DFT results

Compound; Symmetry; Case; Functional; Bulk modulus [GPa]; expt.
rhombohedral ordered ZnGe0.5Sn0.5O3; R3; -; rigid-ion Morse (force field); 165; -
hcp magnesium; P6_3/mmc; -; PBEsol; 38; bulk modulus 36.9 GPa (hexagonal, single crystal, 0 K, Reuss value from single-crystal elastic constants)
zinc-blende aluminum phosphide; F-43m; -; PBEsol; 87; bulk modulus 95 GPa
Mn2BiAs; P-6m2; -; SevenNet-l3i5 (machine-learned potential); 64; -
orthorhombic ordered AlP0.25As0.75; Amm2; -; PET-MAD-S 1.6 (machine-learned potential); 70; -
La2Ag3Au3Al4; Amm2; -; MACE-MPA-0 (machine-learned potential); 88; -
orthorhombic CoPd3Si8; Pmmm; -; MACE-MPA-0 (machine-learned potential); 139; -
trigonal Co2PdSi6; P-3m1; -; PET-OMat-S (machine-learned potential); 140; -
wurtzite magnesium sulfide; P6_3mc; -; PET-OMAD-S (machine-learned potential); 56; MgS (Fm-3m): bulk modulus 78.9 GPa
trigonal ordered Ge0.25Si0.75C; P3m1; same cell size and shape as PbSi3C4; PBEsol; 129; -
rock-salt silver chloride; Fm-3m; -; LAK; 46; bulk modulus 43.9 GPa
hexagonal zinc telluride; P6_3mc; -; PBEsol+D3(BJ); 59; ZnTe (zincblende, F-43m): bulk modulus 51 GPa
orthorhombic Li2In3Sn2Pb; Pmmm; -; PET-MAD-S 1.6 (machine-learned potential); 41; -
tetragonal PdNi2; I4/mmm; -; PET-OMat-S (machine-learned potential); 187; -
trigonal YScAlN3; P3m1; -; PBEsol; 203; -
hexagonal HfCo6Si2Ge4; P-6m2; -; MACE-MPA-0 (machine-learned potential); 185; -